DFT results

compound & space group & case & theory & remark & result \\
\hline
HfZr$_{2}$Rh$_{3}$ & - & thin (001)-oriented layer, thickness ≈ 15 Å, indices referred to the ordered cell, Ni substituted for the outermost Rh & OFR2 & - & average DOS within approximately ±0.2 eV of the Fermi level 0.634 states/eV per atom \\
B$_{4}$P$_{2}$AsSb & R3m & (11$\bar{2}$0) face, 6.7 Å slab & r²SCAN+D4 & - & ionization potential 5.4 eV \\
Fe$_{2}$NiTe$_{2}$ & Ibam & - & PBEsol+DMFT & - & largest lasting magnetic moment of any d shell in the paramagnetic regime 2.387 μB; largest unscreened (instantaneous) d-shell local moment 2.654 μB \\
InGa2As2Sb & I-4m2 & (100) surface, 10.5 Å film & HSE12 & doubtful: it includes the strain energy of another functional's geometry & surface energy σ 0.6 J/m2 \\
FeRh4AuGa2 & P4/mmm & neutral Fe-on-Au antisite, 32-atom cell, from the pure elements & r²SCAN & doubtful: it includes the strain energy of another functional's geometry & energy of formation -1.1 eV \\
Be$_{2}$Ge$_{2}$P$_{3}$Sb & C2 & - & r²SCAN-L & - & average volume per atom 19 Å3/atom \\
Sc$_{3}$O & P6$_{3}$22 & - & r²SCAN & - & ΔE$_{f}$ -1.6 eV/atom \\
La$_{3}$ZnIn$_{2}$ & P4/mmm & (101) face, 10.8 Å slab & r²SCAN & - & vacuum work function 3.1 eV \\
ScIr$_{2}$Ga$_{4}$ & R$\bar{3}$m & - & LDA & - & computed energy gap 0.0 eV \\
Sc$_{6}$SiSe$_{3}$S$_{2}$ & C2/m & - & GGA-PBEsol & - & ΔE$_{f}$ -1.7 eV/atom \\
CsLaTe2 & R3m & - & PBEsol+D3(BJ) & - & computed lowest direct band-gap energy E$_{dir}$ 2.077 eV \\
In$_{2}$Ga$_{5}$P$_{6}$As & P1 & neutral Ga vacancy (site 1 of 5), 42-atom cell, μ$_{i}$ = μ$_{i}$(pure element) & PET-OMat-S (machine-learned potential) & - & energy of formation 3.9 eV \\
TaWSi$_{4}$ & P4/mmm & (110) face, 4.6 Å slab & r²SCAN & - & surface energy σ 2.3 J/m2 \\
K$_{2}$CuNbSe$_{4}$ & Fddd & (010) face, 16.7 Å slab & HISS & - & electron affinity 3.3 eV \\
Mg2TiPd9 & P4/mmm & W substituting for Ti, 1 in 4 & optB86b-vdW & doubtful: it includes the strain energy of another functional's geometry & substitution energy E$_{sub}$ 1.9 eV \\
YbBi$_{2}$O$_{4}$I & P4/mmm & neutral I-on-Bi antisite defect, supercell of 32 atoms & HSE06 & - & average DOS within approximately ±0.4 eV of the Fermi level 0.318 states/eV per atom \\
ScAuSn & P6$_{3}$mc & - & HSEsol & - & average DOS within approximately ±0.2 eV of the Fermi level 0.156 states/eV per atom \\
Re2SSe3 & P-1 & sheet, 1 layer & rVV10 & - & ionization potential 5.4 eV \\
CoCr$_{2}$Te$_{4}$ & C2/m & - & GGA-PBEsol & - & magnetic moment per atom 1.0 μB per atom \\
Rb$_{3}$CrH$_{6}$ & Fm$\bar{3}$m & (110) face, 6.2 Å slab & r²SCAN & - & electron affinity 1.0 eV \\
Hf$_{3}$Ti$_{2}$S$_{4}$Se$_{6}$ & - & neutral S vacancy (site 2 of 4) in a sheet, supercell of 30 atoms & r²SCAN & - & thickness d from the bottommost to the topmost atom 3.473 Å; mean radial displacement of the defect's first coordination shell (positive outward) 0.362 Å; largest atomic shift in the host crystal 0.390 Å \\
CoNiCu$_{2}$ & R3m & (11$\bar{2}$0) face, 6.2 Å slab & GGA-PBEsol & - & surface energy σ 2.3 J/m2 \\
Ir$_{2}$Pt & P$\bar{3}$m1 & (0001) face, 13.4 Å slab & OFR2 & - & vacuum work function 5.6 eV \\
Y3As2Bi & P-3m1 & (10-10) surface, 14.3 Å film & r²SCAN+SOC & - & vacuum work function 3.9 eV \\
Zr$_{2}$Mo$_{2}$C$_{3}$ & P$\bar{1}$ & B-on-C substitution (next to 3 Mo and 3 Zr), 1/15 substitution & r²SCAN & - & substitution energy E$_{sub}$ 0.4 eV \\
Ta$_{2}$RhCo & Pmmm & - & GAM & - & average DOS within approximately ±0.4 eV of the Fermi level 1.015 states/eV per atom \\
In$_{2}$Al$_{2}$BAs$_{5}$ & R3m & (11$\bar{2}$0) face, 6.0 Å slab & GGA-PBEsol & doubtful: the gap is so narrow that the bands may be crossed or inverted & computed energy gap 0.1 eV \\
LaRuSn & C2/m & (001) surface, 19.9 Å film & r²SCAN & - & average DOS within approximately ±0.2 eV of the Fermi level 0.432 states/eV per atom \\
Sn2Si3 & I-4m2 & neutral Si vacancy (site 3 of 3), 30-atom cell & r²SCAN & - & mean radial displacement of the defect's first coordination shell (positive outward) -0.287 Å; largest atomic shift in the host crystal 0.319 Å \\
Mn2Zn5 & C2/c & - & HSE06 & not the ground state; doubtful: it includes the strain energy of another functional's geometry & ΔE$_{f}$ 0.0 eV/atom \\
IrNi$_{4}$ & - & thin (100)-oriented layer, approx. thickness: 8 Å, orientation: {310} (parent cubic basis), substitution: Fe for outermost Ni & GGA-PBEsol & - & magnetic moment per atom 0.9 μB per atom \\
FeRuGa & Pm & - & HSE06 & - & computed energy gap 0.0 eV \\